tetragonal BaCaAgAu2 [I-4m2]
functional: r2SCAN
N(E) within ~0.2 eV of EF: 0.454 states/eV per atom
direction-averaged Drude plasma frequency: 4.095 eV
Drude plasma frequency for light polarized in the basal plane: 3.526 eV
intraband plasma frequency ωp (E ∥ c): 5.044 eV
directionally averaged resistivity–mean free path product: 20.39 10⁻¹⁶ Ω m²
ρλ perpendicular to the c-axis: 26.22 10⁻¹⁶ Ω m²

orthorhombic La2AsSe [Pmmn]
functional: OFR2
N(E) within ~0.2 eV of EF: 0.373 states/eV per atom

monoclinic TiW3 [P2/m]
functional: r2SCAN
N(E) within ~0.2 eV of EF: 0.850 states/eV per atom
average band velocity magnitude at EF: 4.159 10⁵ m/s
direction-averaged Drude plasma frequency: 6.238 eV
directionally averaged resistivity–mean free path product: 7.462 10⁻¹⁶ Ω m²

cubic VFe4Pd [F-43m]
functional: WC
remark: doubtful
N(E) within ~0.2 eV of EF: 1.043 states/eV per atom
spin polarisation near the Fermi level: -15.46 %
highest spin magnetic moment among all atomic sites: 2.031 μ_B